We ran optB88-vdW on CdZn3Se2Te2 (space group #25) and found that its formation energy is -0.5 eV/atom.
We ran DFT-HSE06 on V6NiBi2 (space group #189) and found that its formation energy is 0.2 eV/atom.